Calculations on Ba3CaZn4Sn4 in C2/m with DFT (PBEsol) yield a mean interatomic distance between calcium and its 14 nearest neighbouring atoms of 3.631 angstrom and a mean interatomic distance between barium and its 14 nearest neighbouring atoms of 3.729 angstrom.